Calculated properties

With DFT (r2SCAN), we obtain for monoclinic PuTl2KF6 [No. 12] a plutonium site moment of 4.34 Bohr magnetons.

With DFT (r2SCAN), we obtain for Ta3Mn8Zn [P3m1] (remark: metallic, and in good metals electrons carry most of the heat) a Pugh's ductility index (B/G) of 1.11, a P-wave velocity V_P of 4.65 km s⁻¹, a transverse elastic wave velocity v_t of 2.98 km s⁻¹, an average sound velocity of 3.27 km s⁻¹, a Debye temperature of 405 K and a glass limit of κ_lat of 1.0 W m-1 K-1.